Calculated properties

We ran DFT (r2SCAN) on CrRuPt₂ [P4/mmm, No. 123] and found that its volume-normalised absorption cross-section of a small spherical particle in water over 400–700 nm is 8.2 μm²/μm³ and its volume-normalised absorption cross-section of a small spherical particle in water over 700–1350 nm is 3.4 μm²/μm³. We ran r2SCAN + SOC on C₁₀H₅Cl₂NO₂ [P1̄, No. 2] and found that its SOC-induced valence-band spin splitting is 0.00 meV, its valence-band spin-splitting coefficient α is 0.00 eV Å, its spin splitting of the conduction band is 0.00 meV and its spin-splitting parameter α of the conduction band is 0.00 eV Å. When La₅Pt₂O₁₂ [C2/m, No. 12] is calculated with DFT (r2SCAN), the elastic stiffness constant C46 is 2.9 GPa. When Pr₂W₂O₉ [P2₁/c, No. 14] is calculated with DFT (r2SCAN), the heat of formation is -2.98 eV atom⁻¹.